First-principles data

Compound, System, Method, Shortest Cl-Cu distance [Å], Bader charge of the Cl solute [e], "Expansion normal to the boundary, relative to the clean one [Å]"
Cl solute at the Cu Σ5(310)[001] STGB (fcc), "occupying Cu lattice sites, 1.24 solutes per nm²", r2SCAN meta-GGA, 2.24, -0.62, 0.11